DFT results

## Mg₃₁CuO₃₂ (#221)
r²SCAN results
closest Mg–O contact distance: 2.08 Å
closest Cu–O contact distance: 2.12 Å

## CoO2 (C2/m), at 600 K
r2SCAN+U+rVV10 results
intragranular κ_lat along the a axis (grain size 100 nm): 64 W m-1 K-1
b-axis lattice thermal conductivity of a single 100 nm grain: 54 W m-1 K-1
lattice thermal conductivity along the c axis within a single 100 nm grain: 23 W m-1 K-1

## Tl3LaCl6 (P21/c)
r2SCAN+rVV10 results
E_hull: 65 meV atom⁻¹
atomization energy per atom: 3.74 eV per atom
crystal density: 5.00 g/cm^3
E_form (SOC): -1.774 eV per atom

## Ba₆SeS₅ (#12), at 300 kelvin
r2SCAN+rVV10 results
phonon frequency below which 50% of the heat is carried: 34 cm-1
phonon frequency below which 90% of the heat is carried: 80 cm-1

## K6CdF8 (Fm-3m)
r²SCAN results
root-mean-square displacement of K along one axis at 298 K: 0.133 Å
root-mean-square displacement of Cd along one axis at 298 K: 0.108 Å
root-mean-square displacement of F along one axis at 298 K: 0.131 Å

## SmOBr (P4/nmm), electrons
HSE results
Seebeck coefficient α for a doping density of 1e+18/cm³ at 900 K: -680 uV/K
Seebeck coefficient α for a doping density of 1e+19/cm³ at 900 K: -484 uV/K
Seebeck coefficient α for a doping density of 1e+20/cm³ at 900 K: -304 uV/K
Seebeck coefficient α for a doping density of 1e+21/cm³ at 900 K: -184 uV/K

## LuCOB (#8), conduction electrons
HSE06 + spin-orbit coupling results
(PF/τ)_max (300 K): 3.2 ×10¹⁰ W/(m K² s)
(PF/τ)_max (600 K): 8.5 ×10¹⁰ W/(m K² s)
(PF/τ)_max (900 K): 14 ×10¹⁰ W/(m K² s)

## BiNiSe (P213)
PBEsol + spin-orbit coupling results
ħω_p: 2.8 eV
square root of the mean-square Fermi velocity: 0.32 ×10⁶ m/s
electronic density of states N(EF) for both spin directions: 0.58 per eV per atom
dimensionless electron–phonon coupling (EPC) strength λ: 0.32
transport EPC parameter: 0.31
phonon energy at which the cumulative transport electron-phonon coupling reaches half its total: 15 meV

## ordered Hf₀.₂₅Ti₀.₇₅O₂ (#2), mobile holes (h⁺)
r2SCAN + spin-orbit coupling results
Seebeck coefficient α for a doping density of 1e+18/cm³ at 600 K: 761 uV/K
Seebeck coefficient α for a doping density of 1e+19/cm³ at 600 K: 563 uV/K
Seebeck coefficient α for a doping density of 1e+20/cm³ at 600 K: 366 uV/K
Seebeck coefficient α for a doping density of 1e+21/cm³ at 600 K: 178 uV/K

## Zr₄O₅N₂ (#108), mobile holes (h⁺)
HSE06 + spin-orbit coupling results
(PF/τ)_max (300 K): 16 ×10¹⁰ W/(m K² s)
(PF/τ)_max (600 K): 26 ×10¹⁰ W/(m K² s)
(PF/τ)_max (900 K): 28 ×10¹⁰ W/(m K² s)

## barium metaniobate (#55), conduction electrons
HSE06 + spin-orbit coupling results
Seebeck coefficient α for a doping density of 1e+18/cm³ at 600 K: -680 uV/K
Seebeck coefficient α for a doping density of 1e+19/cm³ at 600 K: -482 uV/K
Seebeck coefficient α for a doping density of 1e+20/cm³ at 600 K: -290 uV/K
Seebeck coefficient α for a doping density of 1e+21/cm³ at 600 K: -134 uV/K

## Rb₂SiAs₂ (#72), at 600 kelvin
r2SCAN+rVV10 results
median velocity of phonons carrying heat along the worst-conducting direction: 1.3 km s⁻¹
median phonon scattering time for heat-carrying modes in the direction of poorest heat conduction: 2.9 ps

## SrFeSbO5 (C2/c)
r2SCAN+U results
maximum phonon wavenumber: 816 cm-1
mean phonon frequency: 356 cm-1
Debye characteristic temperature from the first moment of the phonon spectrum: 683 K
widest gap in the phonon density of states: 58 cm-1
vibrational zero-point energy: 66.2 meV atom⁻¹
specific heat cv at 298 K: 0.442 J g⁻¹ K⁻¹

## K3Ti(O2)2F3 (Cmcm)
r²SCAN results
spontaneous polarization Ps: 0.0 μC cm⁻²

## KDP-type monoammonium arsenate
r²SCAN results
remark: has imaginary modes
most negative phonon frequency: -727 cm-1
maximum phonon wavenumber: 3333 cm-1
maximum ωLO(Γ): 3333 cm-1

## Sr2InSbO6 (P21/c)
r²SCAN results
first moment of the normalized strontium partial phonon density of states: 135 cm-1
first moment of the normalized indium partial phonon density of states: 185 cm-1
first moment of the normalized antimony partial phonon density of states: 248 cm-1
first moment of the normalized oxygen partial phonon density of states: 402 cm-1

## In₃AgP₂Se₂ (#115)
HSE06 + spin-orbit coupling results
intrinsic Seebeck coefficient at 600 K with DOS scattering: -756 uV/K
intrinsic Seebeck coefficient at 900 K with DOS scattering: -488 uV/K

## Sr2VN3 (C2/c), holes
HSE06 + spin-orbit coupling results
Seebeck coefficient α for a doping density of 1e+18/cm³ at 900 K: 737 uV/K
Seebeck coefficient α for a doping density of 1e+19/cm³ at 900 K: 539 uV/K
Seebeck coefficient α for a doping density of 1e+20/cm³ at 900 K: 342 uV/K
Seebeck coefficient α for a doping density of 1e+21/cm³ at 900 K: 153 uV/K

## GaPtCa₂O₆ (#14), at 600 kelvin
r²SCAN results
heat-carrier mean free path (median): 17 nm
median speed of heat-carrying phonons: 3.3 km s⁻¹
median relaxation time τ of the heat carriers: 4.1 ps

## ordered CdSe₀.₅S₀.₅ (#156), conduction electrons
r2SCAN + spin-orbit coupling results
(PF/τ)_max (300 K): 1.4 ×10¹⁰ W/(m K² s)
(PF/τ)_max (600 K): 3.9 ×10¹⁰ W/(m K² s)
(PF/τ)_max (900 K): 7.1 ×10¹⁰ W/(m K² s)

## Ga₆La₄O₁₅ (#46)
r²SCAN results
frequency of the most intense Raman mode: 523 cm-1
strongest Raman peak area as % of total spectral area: 7
scattering efficiency of the most intense Raman band: 24 ×10⁻⁹ per cm per sr
total Raman scattering efficiency: 360 ×10⁻⁹ per cm per sr
directionally averaged high-frequency permittivity: 3.85

## CuCrV4O12 (C2)
r2SCAN+U and HSE06 results
remark: signs depend on the cell's orientation
piezoelectric modulus e14: -0.06 C/m²
piezoelectric modulus e16: -0.01 C/m²
piezoelectric modulus e21: -0.18 C/m²
piezoelectric modulus e22: 0.14 C/m²
piezoelectric modulus e23: 0.04 C/m²
piezoelectric modulus e25: -0.05 C/m²

## V₂MnBaK₂O₈ (#164)
r2SCAN+U results
remark: has imaginary modes; without LO-TO splitting
maximum zone-center phonon frequency (no LO-TO splitting): 913 cm-1

## Al₃Y₅C₄ (#127)
r²SCAN results
average on-site IFC (Y): 162 N/m
average on-site IFC (Al): 140 N/m
average on-site IFC (C): 154 N/m